Simulation summary

compound, system, method, A(¹³C) principal value (smallest in magnitude) [MHz], ¹³C hyperfine principal value A2 (intermediate in magnitude) [MHz], largest-magnitude principal value of the ¹³C hyperfine tensor [MHz], core spin-polarisation contribution to the ¹³C Fermi contact term [MHz]
cubic diamond (C), "substitutional niobium dopant (Nb_C), charge -1, spin 1, about Td symmetry, nucleus: C with 4 C at 1.53 to 1.55 Å, 4.38 Å from the atom with the most spin, mean of 12 alike", HSE06, 1.86, 1.90, 2.54, 0.05
zinc blende SiC, "chromium atom occupying a silicon lattice site (Cr_Si), 3C polytype, charge +1, spin 1/2, about D2d symmetry, nucleus: C with 1 Cr at 1.90 Å and 3 Si at 1.90 to 1.92 Å, 1.9 Å from the atom with the most spin, mean of 4 alike", HSE06, -24.4, -31.0, -34.6, 8.52